DFT results

When ordered PbS0.125Se0.375Te0.5 (R-3m, rhombohedral) is calculated with GGA-PBEsol, the electron effective mass is 0.13 m₀.
When TiNb2WN4 (P3m1) is calculated with r²SCAN, the formation energy per atom is -1.2 eV/atom.